First-principles data

We ran LAK on r2SCAN geometries on an O atom (bonded to 4 Zn; 3.07 Å from the defect) at interstitial H (charge +1; as a hydroxyl; nearest metals Zn at 2.4 Å, Zn at 2.6 Å, Zn at 2.6 Å, Zn at 2.8 Å and Zn at 2.9 Å) in amorphous In-Zn-O with In:Zn = 1:5 (remark: such values missed their lab check; a learned potential made the glass; includes a lasting rearrangement of the glass) and found that its NQCC C_Q for ¹⁷O is -1.51 MHz.
We ran harmonic transition-state theory on r2SCAN+rVV10//rev-vdW-DF2 on the reaction Ru(acac)2(CO)2* → Ru(acac)2(CO)* + CO* on Ru(0001) precovered with 4.4 C2H5 per nm² (1.59 nm² cell, acac: acetylacetonate) (remark: the same calculation in rev-vdW-DF2 missed its lab check on clean surfaces' barriers; the layer rearranges into a higher form than its reference, and a lower one may exist; the search may have missed a lower arrangement of the layer; any barrier to entering the layer is left out; may be too fast, as any rise to the separated fragments isn't counted) and found that its log10 of the probability of reaction per impinging gas molecule at 300 °C, provided the layer does not block it is 0.0.
We ran RPBE//r2SCAN+rVV10 on the etch step (*Ge)GeCl3 + H(g) → *Ge• + GeHCl3(g) (H• breaking the last Ge-Ge back bond; once the site has reacted with 2 Cl2) on Si0.5Ge0.5(100)-(2×1), with one Cl on each dimer atom (at a site with one Ge that starts bonded to Cl at 2.17, Cl at 2.17, Cl at 2.19 and Ge at 2.57 Å, whose 2.57 Å bond breaks, 1.22 nm² cell) (remark: r2SCAN+rVV10 missed its lab check on barriers; a lower path may exist; includes the strain of a crowded layer; may include the relief of strain in an etched pit; one random arrangement of the alloy; semilocal DFT tends to lower or remove radicals' barriers) and found that its energy barrier for the back reaction from the adsorbed product complex is 4.85 eV.
We ran ωB97M-V//ωB97X-D3(BJ) on gaseous Y(NMe2)2(OH) (name: bis(dimethylamido)(hydroxo)yttrium) and found that its weight of Y-centered 5s orbitals in the relaxed anion's excess-electron orbital is 42 %, its weight of Y-centered 4d orbitals in the relaxed anion's excess-electron orbital is 18 %, its portion of the geometry-optimised anion's extra-electron orbital falling outside the shells occupied in the free atoms is 35 % and its root-mean-square radius of the excess electron's orbital at the optimized anion geometry is 2.9 Å.
We ran RPBE + harmonic transition-state theory on rescaled r2SCAN geometries and vibrations on F migration by the interstitial mechanism in Ta5N6 [P63/mcm] (in the slowest direction, within the (001) plane) (remark: not checked against measurements; the real crystal is probably full of vacancies, unlike this ideal one; one saddle of the network is mostly a move of host atoms, with an assumed prefactor; most of the impurity would be trapped at vacancies, so a measured diffusivity would be lower) and found that its base-10 logarithm of the diffusivity D (m²/s) at 100 °C is -50.2, its base-10 logarithm of the diffusivity D (m²/s) at 400 °C is -30.9, its base-10 logarithm of the diffusivity D (m²/s) at 800 °C is -21.9, its effective activation energy of diffusivity, −k$_B$ d(ln D)/d(1/T), at 400 °C is 3.21 eV and its log₁₀[D₀/(m² s⁻¹)] at 400 °C is -6.8.
We ran DD-r2SCAN on a nearest-neighbor H$_{\mathrm{i}}$–Ta$_{\mathrm{Hf}}$ pair in monoclinic hafnium oxide (lowest-energy configuration for each charge state) (remark: the pair may not be bound; not checked against measurements) and found that its ε(2+/0) − E$_v$ is 4.10 eV, its pressure derivative of the (+2/0) level position above the valence-band maximum is 7 meV/GPa and its linear pressure coefficient of E$_{CBM}$ − ε(+2/0) is 0 meV/GPa.
When the point defect Ni$_{\mathrm{Al}}$ in rhombohedral perovskite lanthanum aluminate (total spin moment of 1 μB in the 0 charge state and 2 μB in the -1 charge state) is calculated with DD-r2SCAN (remark: such values missed their lab check), the PL FWHM (0 K, electron capture, initial charge 0) is 0.64 eV.
When interstitial H near the interfaces of the ZrO$_2$/SiO$_2$/Si(001) structure (1.0 Å into the amorphous ZrO2 from interface 3, the second interface of SiO2 with ZrO2, bonded to 1 O at charge +1, bonded to 2 Zr at charge -1, Fermi level at the VBM of Si, against H2 molecules) is calculated with HISS (remark: one site in one model; not checked against measurements), the formation energy of the defect with charge q = +1 is -0.30 eV.
When gaseous Ca2(C9H21N2O)2(hmds)2 (C9H21N2O has SMILES CCC([O-])(CN(C)C)CN(C)C) (from the crystal with space group Pbca, 4 formula units per primitive cell, hypothetical packing copied from the Sr analogue) is calculated with rev-vdW-DF2, the magnitude of the molecular dipole is 0.00 D, the d$_{avg}$(Ca–N) is 2.553 Å, the d$_{avg}$(Ca–O) is 2.255 Å and the mean bridged Ca-Ca distance is 3.629 Å.
We ran rev-vdW-DF2 on an ordered monolayer of the amine C18H39N (R-NH2 → RNH2*, R = octadecyl) on pristine (110) facet of Cu (remark: this kind of calculation missed its lab check) and found that its packing density with the lowest energy per molecule among 3.72, 4.46 and 5.58 is 4.46 molecules/nm².
When interstitial B at the coincidence interface of B20 CoSi(001) with Ta-terminated WC-type TaN(0001) (lowest-energy interstitial position, area per solute 1.54 nm², commensurate at 8:21 surface cells, twist angle of 0°, in-plane strains of -0.5% and -1.5% in TaN) is calculated with r2SCAN meta-GGA (remark: not checked against measurements; an idealized interface, with no sites tried inside the TaN; r2SCAN probably overstates its magnetism; the host has moments that may be an artifact; the interface was relaxed in a higher electronic state), the segregation energy from the CoSi lattice interior, interstitial reference site (negative = stable segregation) is -2.75 eV.
We ran r2SCAN+rVV10 on the band of the Si-O stretch of O bonded to Hf and Si (mixed with the Hf-O stretch of O bonded to Hf and Si; one mode per cell) at the reacting site before the step O-HfCl3* + HCOOH → O-HfCl2(O2CH)* + HCl (earlier: HfCl4 binds at O-H and loses Cl as HCl) on alpha-cristobalite SiO$_2$ (101) surface carrying 4.9 × 10¹⁴ single silanols/cm² (lateral cell size 1.6 nm²) (remark: not checked against measurements) and found that its infrared intensity per cell for polarization perpendicular to the surface is 380 km/mol.
We ran r2SCAN meta-GGA on an O atom (bonded to 1 Ga and 3 Zn; 3.28 Å from the defect) at an O vacancy (charge +2; the missing O was bonded to 1 Ga and 3 Zn; nearest metals Ga at 2.1 Å, Zn at 2.3 Å, Zn at 2.4 Å, Zn at 2.5 Å and Zn at 3.2 Å) in amorphous Ga-Zn-O with Ga:Zn = 1:2 (remark: not checked against measurements; a learned potential made the glass; without the cell's charged background, about 0.2 eV higher per unit of positive charge; with the core hole its sign may differ) and found that its O 1s binding energy shift without final-state effects, relative to the O average in the defect-free film is 0.42 eV and its defect-induced initial-state shift in the O 1s binding energy of the same atom is 0.17 eV.
We ran PBEsol (partly with r2SCAN force constants) + T-matrix and Boltzmann transport on the point defect Pt$_{\mathrm{i}}$ in 3C-silicon carbide [F$\bar{4}$3m, cubic] (+2 charge state, excluding phonon scattering by free carriers) (remark: the same calculation in r2SCAN missed its lab check on dopants that give free carriers; the defect's scattering is probably a little low; may not be converged in the phonon mesh; from a small supercell, whose images affect the defect strongly) and found that its k$_L$ (300 K, defect conc. 1e17 cm⁻³) is 478 W/(m K), its lattice component of the thermal conductivity at 300 K with 1 × 10¹⁸ defects per cm³ is 447 W/(m K), its κ$_{lat}$(300 K) at a defect concentration of 1×10¹⁹ cm⁻³ is 319 W/(m K) and its lattice thermal conductivity at 300 K for a defect concentration of 1 × 10²⁰ cm⁻³ is 119 W/(m K).
When the gas-phase reaction CoMe(CO)4 → CoMe(CO)3 + CO is calculated with a collision-limit estimate on ωB97M(2)//PBE0-D3(BJ) (remark: not checked against measurements; a ground state's spin is unsure), the log10 of the upper limit to the high-pressure-limit rate constant (s⁻¹) at 200 °C is -0.6 and the log10 of the upper limit to the high-pressure-limit rate constant (s⁻¹) at 300 °C is 2.7.
When a freestanding (110) thin film (t = 0.44 nm) of Al$_3$Ru$_2$ [I4/mmm, tetragonal] (2 atomic layers thick, [1$\bar{1}$0] transport direction, T = 300 K) is calculated with r2SCAN meta-GGA (remark: not checked against measurements; magnetic here, unlike the bulk, perhaps spuriously; functionals differ widely on its moments), the ballistic Landauer conductance per unit width at μ − E$_F$ = -0.2 eV is 5.19 G₀/nm, the ballistic Landauer conductance per unit width at μ − E$_F$ = -0.1 eV is 4.83 G₀/nm, the ballistic Landauer conductance per unit width at μ − E$_F$ = +0.1 eV is 4.75 G₀/nm and the ballistic Landauer conductance per unit width at μ − E$_F$ = +0.2 eV is 4.71 G₀/nm.
We ran harmonic transition-state theory on optB88-vdW//rev-vdW-DF2 on the reaction Zr(CH3CH(CH2)CH3)Cl3* + H* → ZrCl3* + CH3CH(CH3)CH3* on Al-terminated D023-ZrAl3(110) (remark: the same calculation in rev-vdW-DF2 missed its lab check on barriers) and found that its base-10 logarithm of the per-site forward rate constant in s⁻¹ at 200 °C and unit coverages is 5.2, its base-10 logarithm of the per-site forward rate constant in s⁻¹ at 300 °C and unit coverages is 6.6, its base-10 logarithm of the per-site forward rate constant in s⁻¹ at 400 °C and unit coverages is 7.7 and its log10 of the reverse rate constant in s⁻¹ at 300 °C, per site at unit coverages is 7.0.
We ran rev-vdW-DF2 on the reaction SiH2I2* → SiH2I* + I* on Si-terminated NbSi2(10-12) precovered with 13.7 Si per nm² (1.53 nm² cell) (remark: not checked against measurements; the surface itself rearranges; the layer has a lower arrangement that the search missed) and found that its surface reaction energy ΔE, each adsorbate in its own cell is -1.09 eV.
We ran optB88-vdW//rev-vdW-DF2 on the elementary step (CH3)2NNH2* → N(CH3)2* + NH2* over Mo(110) in the presence of 2.9 preadsorbed (CH3)3CN species per nm² (1.75 nm² of surface per periodic cell) (remark: the same calculation in rev-vdW-DF2 missed its lab check on clean surfaces' barriers; the clean surface's cell may differ in width) and found that its difference in gas-referenced transition-state energy between the covered and clean surfaces (covered − clean) is 1.23 eV.
When amorphous In-Ga-Zn oxide (In:Ga:Zn = 3:2:1) (defect-free, quenched sample 4) is calculated with HSE06 ΔSCF on r2SCAN geometries (remark: such values missed their lab check; a learned potential made the glass), the Δ[E$_B$(O 1s) − E$_B$(In 3d)] (mean binding energies, relative to crystalline In$_2$O$_3$) is 0.09 eV, the shift in the mean binding-energy separation (O 1s minus Ga 2p) with respect to crystalline β-Ga$_2$O$_3$ is -0.41 eV and the Δ[E$_B$(O 1s) − E$_B$(Zn 2p)] (mean binding energies, relative to crystalline ZnO) is -0.34 eV.
We ran r2SCAN meta-GGA on HfC (hafnium carbide) [Fm$\bar{3}$m, cubic] ([100] tensile deformation with full transverse and shear relaxation) (remark: past the first instability in r2SCAN) and found that its energy relative to the unstrained structure at 10% tensile strain is 132.5 meV/atom, its energy relative to the unstrained structure at 12.5% tensile strain is 189.5 meV/atom, its energy relative to the unstrained structure at 15% tensile strain is 250.3 meV/atom, its energy relative to the unstrained structure at 17.5% tensile strain is 313.1 meV/atom, its energy relative to the unstrained structure at 20% tensile strain is 376.6 meV/atom and its energy relative to the unstrained structure at 22.5% tensile strain is 440.0 meV/atom.
When a lone O$_2$ molecule on free-standing 2D 1H-MoS$_2$ with one S vacancy in the top plane and one in the bottom plane, as close as possible is calculated with rev-vdW-DF2 on r2SCAN+rVV10 geometries (remark: r2SCAN+rVV10 missed its lab check on the few such cases measured; the molecule can also react with the sheet), the adsorption energy E$_{ads}$ in the physisorbed state (negative when bound) is -0.150 eV.
We ran r2SCAN-D4/SMD//B3LYP-D4 on Hf-O bond breaking by F⁻(aq) in HfO$_2$ modeled as a HfF$_3$-OHf(OH)$_3$ cluster (3 additional explicit water molecules, 1 M etchant, pathway in which the metal first binds the incoming group) (remark: this method missed its lab check; the metal has fewer neighbors than in many solids, so may react far more easily than its film; the metal may hold too few waters; ωB97M-V's barriers on metals are below measured ones; forms with a further bridge, which can be much lower, were left out) and found that its Δ‡G at 25 °C (greatest increase from the reactants or any preceding local minimum) is 67.5 kJ mol⁻¹ and its decadic logarithm of the Eyring–Polanyi rate per bond in s⁻¹ at 25 °C with etchant at 1 mol dm⁻³ is 1.0.
We ran ωB97M-V/SMD//B3LYP-D4 with no outer waters on the aqueous conversion of [Bi(C2H4NO2)2(H2O)3]⁺ (roughly pentagonal bipyramidal, singlet, ligand bound by 2 amine N and 2 carboxyl O) to [Bi(C2H4NO2)(C2H5NO2)(OH)(H2O)3]⁺ (pentagonal bipyramidal, singlet, ligand bound by 1 amine N and 2 carboxyl O, protonated at amine N) (balanced by liquid water; ligand, in any protonation state: glycinate) (remark: not checked against measurements) and found that its change in standard Gibbs free energy at 25 °C is 12.0 kJ mol⁻¹.